DFT results

3C-SiC (F-43m), interstitial Mg, charge +2, no free-carrier scattering by PBEsol (partly with r2SCAN force constants) + T-matrix and Boltzmann transport (remark: the same calculation in r2SCAN missed its lab check on dopants that give free carriers; the defect's scattering is probably a little low; may not be converged in the phonon mesh) → defect concentration for a 10% reduction in lattice thermal conductivity at 300 K 6.7e+18 cm^-3, defect concentration for a 50% reduction in lattice thermal conductivity at 300 K 1.2e+20 cm^-3